Simulation summary

crystal	symmetry	functional	remark	formation enthalpy [eV atom⁻¹]
Hf$_{2}$NbSe$_{6}$	C2/m	MACE-MPA-0 (machine-learned potential)	doubtful: it includes the strain energy of another functional's geometry	-1.1
Y$_{3}$RhZn$_{2}$	P4/mmm	r²SCAN	-	-0.6
PdNiSi	P4/nmm	PBEsol	-	-0.7
K2TlNbO4	I-42m	SevenNet-l3i5 (machine-learned potential)	-	-1.9
CsK2Au3Sb2	R-3m	HSE06	-	-0.5
In$_{2}$Au$_{2}$Sn	P3m1	r²SCAN	-	-0.1
TaCu2	Fmmm	mBEEF	doubtful: it includes the strain energy of another functional's geometry	0.1
ordered In$_{0.25}$Al$_{0.75}$Sb$_{0.25}$As$_{0.75}$	Pmm2	MACE-MPA-0 (machine-learned potential)	-	-0.3